DFT results

compound	space group	theory	remark	highest phonon wavenumber at q = 0 (without LO–TO splitting) [cm⁻¹]
Li<sub>2</sub>AuAs	Cmcm	GGA-PBEsol	without LO-TO splitting	394